Computed values

r2SCAN run on non-crystalline InGaZnO₄, Ga atom (bonded to 4 O; 2.24 Å from the defect) at an O vacancy holding one H (charge +1; as H on metal; the missing O was bonded to 2 Ga and 1 Zn; nearest metals Zn at 2.2 Å, Ga at 2.2 Å, Ga at 2.4 Å, Zn at 2.8 Å and Ga at 3.2 Å) (remark: such values missed their lab check; a learned potential made the glass) finished: quadrupole coupling C_Q of ⁷¹Ga = -21.3 MHz, field-gradient asymmetry η = 0.88